Computed values

When a surface Cu atom (bonded to 9 Cu, and to C of the adsorbate; 0.2 Å above the adsorbate-free surface's top heavy atom; one of 2 alike) beside the adsorbed product of the step Mo(CO)6 → Mo(CO)5* + CO* on Cu(111) (clean surface) (1.14 nm⁻² coverage) is calculated with r²SCAN+rVV10 (remark: the product may have lower forms), the shortest Cu-Cu bond distance is 2.49 Å, the longest Cu–Cu bond length is 2.61 Å and the d(Cu–C_ads) is 2.45 Å.